DFT results

Ra₂CuAmO₆ (I4/mmm) by DFT-r2SCAN -> volume 15.2 A^3/atom
ScVRu (Cmcm) by r2SCAN+SOC -> MCA constant 0.059 MJ/m³, E_MCA 0.018 meV per magnetic atom
MgTi3Pd12 (P4/mmm) by DFT-r2SCAN -> titanium 3d occupation number per atom 2.6, occupied Ti 3d band center relative to the Fermi level -2.52 eV, palladium 4d occupation number per atom 9.3, occupied Pd 4d band center relative to the Fermi level -2.98 eV
Y₂FePdC (P4/mmm) by DFT-r2SCAN -> bulk modulus B0 107 GPa